Simulation summary

| Crystal | Symmetry | Theory | Calculated direct gap E_g^dir [eV] | Calculated E_g (with SOC) [eV] |
|---|---|---|---|---|
| triclinic H4KO5Sb | P-1 | r2SCAN | 4.14 | 4.13 |